Calculated properties

With HSE06 ΔSCF on r2SCAN+rVV10 geometries, we obtain for a Ru atom (bonded to 10 C) of intact adsorbed Ru(EtCp)2 on amorphous HfO2 surface with F at an areal density of 6.7 atoms/nm² (at a coverage of 0.84/nm²) (remark: its lab check passed, but had no case like this; one small patch, and a learned potential made the glass; the surface is metastable, as it has a lower form; its calibration, in a metal, may not carry over; less sure for a transition metal in a compound) a core-level Ru 3d5/2 binding energy (from the vacuum level of the adsorbate-free surface, calibrated to one measured line) of 285.70 eV.